First-principles data

β-SiC, Au_C center, charge +3, no free-carrier scattering, 1e20 defects/cm³
functional: HSE06 (partly with r2SCAN force constants) + T-matrix and Boltzmann transport
remark: the same calculation in r2SCAN missed its lab check on dopants that give free carriers; the defect's scattering is probably a little low; from a small supercell, whose images affect the defect strongly
lattice thermal conductivity at 300 K (free paths limited by boundaries to 20 nm): 29.6 W/(m K)
lattice thermal conductivity at 300 K (free paths limited by boundaries to 100 nm): 65.1 W/(m K)
lattice thermal conductivity at 300 K (free paths limited by boundaries to 1000 nm): 108 W/(m K)